Q: What does r2SCAN give for Ca2GaSi (space group Amm2, No. 38)?
A: The resistivity ρ at 300 K is 36.4 uOhm cm.